PET-OMat-S (machine-learned potential) run on tetragonal ordered Mg0.2Cd0.8Te in I-4m2, (001) biaxial strain, ε = -2% finished: lowest optical phonon at the zone centre (negative if imaginary) = 28.10 cm⁻¹
r²SCAN run on Heusler TiCu2Al finished: lowest optical phonon at the zone centre (negative if imaginary) = 143.8 cm⁻¹, electron-phonon coupling constant λ = 0.282, electrons' mean free path at 300 K = 7.520 nm